Calculated properties

formula & space group & system & method & remark & result \\
\hline
LaCN₂Cl & P2₁/m, no. 11 & -1.2% biaxial strain in the (001) plane & vdW-DF & doubtful & hole mass (harmonic mean over directions) 2.658 m_e \\
Co2Ge & Pnma & -0.8% uniaxial strain along [010] & PET-OMat-S (machine-learned potential) & - & energy relative to the unstrained cell 0.519 meV/atom; uniaxial stress, positive in tension -1.813 GPa \\